Simulation summary

Q: What does ωB97X-D3(BJ) give for gaseous TaCl5(NCMe)⁻ (doublet, anion of: (acetonitrile)pentachlorotantalum)?
A: The shortest Ta-Cl distance (center to ligand) is 2.357 Å, the longest Ta-Cl distance (center to ligand) is 2.423 Å, the Ta-N distance is 2.236 Å, the smallest Cl-Ta-Cl angle is 90 degrees, the largest Cl-Ta-Cl angle is 176 degrees and the smallest Cl-Ta-N angle is 81 degrees.

Task: estimate the ωB97X-D3(BJ) result for gaseous TaCl4(OH)⁺ (doublet, cation of: tetrachloro(hydroxo)tantalum).
Answer: shortest Ta-Cl distance (center to ligand) 2.219 Å, longest Ta-Cl distance (center to ligand) 2.453 Å, Ta-O distance 1.814 Å, smallest Cl-Ta-Cl angle 63 degrees, largest Cl-Ta-Cl angle 123 degrees and smallest Cl-Ta-O angle 90 degrees

Q: What does PBE0-D3(BJ) give for gaseous TaCl5(NCMe) (NCMe: acetonitrile)?
A: The shortest Ta-Cl distance (centre to ligand) is 2.263 Å, the longest Ta-Cl distance (centre to ligand) is 2.326 Å, the Ta-N distance (centre to ligand) is 2.270 Å, the intrinsic atomic orbital charge on the central Ta is 1.31 e and the Bader charge on the central Ta is 2.70 e.

Task: estimate the ωB97X-D3(BJ) result for gaseous TaCl3(NMe2)⁻ (singlet, anion of: trichloro(dimethylamido)tantalum) (remark: a ground state's spin is unsure).
Answer: shortest Ta-Cl distance (center to ligand) 2.374 Å, longest Ta-Cl distance (center to ligand) 2.395 Å, Ta-N distance 1.958 Å, smallest Cl-Ta-Cl angle 93 degrees, largest Cl-Ta-Cl angle 156 degrees and smallest Cl-Ta-N angle 94 degrees

Task: estimate the ωB97X-D3(BJ) result for gaseous TaCl5(PH3)⁻ (doublet, anion of: pentachloro(phosphine)tantalum).
Answer: shortest Ta-Cl distance (center to ligand) 2.363 Å, longest Ta-Cl distance (center to ligand) 2.420 Å, Ta-P distance 2.591 Å, smallest Cl-Ta-Cl angle 89 degrees, largest Cl-Ta-Cl angle 176 degrees and smallest Cl-Ta-P angle 75 degrees

Q: What does ωB97X-D3(BJ) give for gaseous TaCl5(AsH3) (name: (arsine)pentachlorotantalum)?
A: The shortest Ta-Cl distance (center to ligand) is 2.270 Å, the longest Ta-Cl distance (center to ligand) is 2.334 Å, the Ta-As distance is 2.739 Å, the smallest As-Ta-Cl angle is 78 degrees, the largest As-Ta-Cl angle is 177 degrees and the smallest Cl-Ta-Cl angle is 89 degrees.

Q: What does ωB97X-D3(BJ) give for gaseous TaCl5(NH3) (name: amminepentachlorotantalum)?
A: The shortest Ta-Cl distance (center to ligand) is 2.266 Å, the longest Ta-Cl distance (center to ligand) is 2.330 Å, the Ta-N distance is 2.323 Å, the smallest Cl-Ta-Cl angle is 89 degrees, the largest Cl-Ta-Cl angle is 164 degrees and the smallest Cl-Ta-N angle is 81 degrees.

Task: estimate the PBE0-D3(BJ) result for gaseous TaCl5.
Answer: shortest Ta-Cl distance (centre to ligand) 2.264 Å, longest Ta-Cl distance (centre to ligand) 2.313 Å, intrinsic atomic orbital charge on the central Ta 1.30 e and Bader charge on the central Ta 2.60 e

Q: What does ωB97X-D3(BJ) give for gaseous TaCl3(NMe2) (name: trichloro(dimethylamido)tantalum)?
A: The shortest Ta-Cl distance (center to ligand) is 2.297 Å, the longest Ta-Cl distance (center to ligand) is 2.311 Å, the Ta-N distance is 1.921 Å, the smallest Cl-Ta-Cl angle is 105 degrees, the largest Cl-Ta-Cl angle is 124 degrees and the smallest Cl-Ta-N angle is 102 degrees.